Simulation summary

Compound	System	Theory	Remark	Effective activation energy Ea,eff (largest uphill climb from any state to a later one, desorption included) [eV]
hydroxylated monoclinic HfO₂(-111) with 2.3 terminal OH, 2.3 bridging OH and 2.3 H₂O per nm²	etch step *Hf + *OH + HCl(g) → *Hf-Cl + H2O(g) (HCl turning OH into H2O), 1.31 nm² supercell	RPBE//r2SCAN+rVV10	not checked against measurements; no saddle was found	0.36